crystal; case; theory; remark; total energy relative to the ferroelectric orthorhombic phase (Pca21) [meV per formula unit]
tetragonal (P42/nmc) Hf0.5Zr0.5O2 with Gd on 12.5% of the cation sites, Ge on 6.25% of the cation sites and compensating vacancies on 3.12% of the O sites; stress-free, one quasi-random Hf13Zr13Gd4Ge2O62 cell; HSE06 on r2SCAN+rVV10 geometries; the same calculation in r2SCAN+rVV10 missed its lab check; -36.6
monoclinic (P21/c) Hf0.5Zr0.5O2 with La on 6.25% of the cation sites, Sc on 6.25% of the cation sites and compensating vacancies on 3.12% of the O sites; stress-free, one quasi-random Hf14Zr14La2Sc2O62 cell; HSE06 on r2SCAN+rVV10 geometries; "not checked against measurements; the polar phase is strongly distorted"; -38.0
antipolar orthorhombic (Pbca) Hf0.5Zr0.5O2 with Zn on 9.38% of the cation sites and compensating vacancies on 4.69% of the O sites; stress-free, one quasi-random Zr15Hf14Zn3O61 cell; LDA; not checked against measurements; -10.4
monoclinic (P21/c) ZrO2 with Al on 6.25% of the cation sites, compensating vacancies on 1.56% of the O sites and uncompensated vacancies on 1.56% of the O sites; stress-free, one quasi-random Zr30Al2O62 cell; r2SCAN+rVV10; not checked against measurements; -9.5
monoclinic (P21/c) Hf0.5Zr0.5O2 with La on 3.12% of the cation sites, Sc on 3.12% of the cation sites and compensating vacancies on 1.56% of the O sites; stress-free, one quasi-random Hf15Zr15LaScO63 cell; LDA; not checked against measurements; -28.6
tetragonal (P42/nmc) HfO2 with Ta on 12.5% of the cation sites and N on 6.25% of the anion sites; stress-free, one quasi-random Hf28Ta4O60N4 cell; HSE06 on r2SCAN+rVV10 geometries; "the same calculation in r2SCAN+rVV10 missed its lab check; the tetragonal cell is distorted, and is tetragonal only on average"; 52.7
Ce-doped antipolar orthorhombic Pbca ZrO2 with 12.5% of the cation sites occupied by Ce; zero external stress, random alloy modelled by one Zr28Ce4O64 SQS; r2SCAN+rVV10; not checked against measurements; -4.6
Y,Ta:HfO2, orthorhombic Pbcn, 3.12% Y + 3.12% Ta on cation sites; zero external stress, random alloy modelled by one Hf30YTaO64 SQS; LDA; not checked against measurements; 119.3
tetragonal polymorph of ZrO2 (P42/nmc) with cerium replacing 25% of the host cations; zero external stress, random alloy modelled by one Zr24Ce8O64 SQS; GGA-PBEsol; "the same calculation in r2SCAN+rVV10 missed its lab check; the polar phase is strongly distorted"; -19.5
Ti-doped antipolar orthorhombic Pbca ZrO2 with 3.12% of the cation sites occupied by Ti; zero external stress, random alloy modelled by one Zr31TiO64 SQS; r²SCAN; not checked against measurements; -7.8
t-phase HfO2 (space group P42/nmc) with 3.12 cation% Lu and 3.12 cation% Ta; zero external stress, random alloy modelled by one Hf30LuTaO64 SQS; GGA-PBEsol; the same calculation in r2SCAN+rVV10 missed its lab check; 70.2
t-phase ZrO2 (space group P42/nmc) with 3.12 cation% Sc and 3.12 cation% Nb; zero external stress, random alloy modelled by one Zr30ScNbO64 SQS; HSE06 on r2SCAN+rVV10 geometries; the same calculation in r2SCAN+rVV10 missed its lab check; 29.6
P42/nmc-phase Hf0.5Zr0.5O2 whose cation sites are 12.5% B and whose O sites are 3.12% vacant, the vacancies compensating the dopant; zero external stress, random alloy modelled by one Hf14Zr14B4O62 SQS; HSE06 on r2SCAN+rVV10 geometries; "the same calculation in r2SCAN+rVV10 missed its lab check; the tetragonal cell is distorted, and is tetragonal only on average"; 90.5
antipolar orthorhombic (Pbca) Hf0.5Zr0.5O2 co-doped with 12.5 cat.% Y and 12.5 cat.% Ta; zero external stress, random alloy modelled by one Hf12Zr12Y4Ta4O64 SQS; r²SCAN; not checked against measurements; -10.3
dual cation-doped m-HfO2 (P21/c) with Gd on 6.25% and Ce on 3.12% of cation sites and charge-compensating vacancies on 1.56% of O sites; zero external stress, random alloy modelled by one Hf29Gd2CeO63 SQS; HSE06 on r2SCAN+rVV10 geometries; not checked against measurements; -44.3
tetragonal (P42/nmc) Hf0.5Zr0.5O2 doped with W on 12.5% of the cation sites and charge-compensating vacancies on 6.25% of the cation sites; zero external stress, random alloy modelled by one Zr14Hf12W4O64 SQS; HSE06 on r2SCAN+rVV10 geometries; "the same calculation in r2SCAN+rVV10 missed its lab check; the polar phase is strongly distorted; the tetragonal cell is distorted, and is tetragonal only on average"; 12.4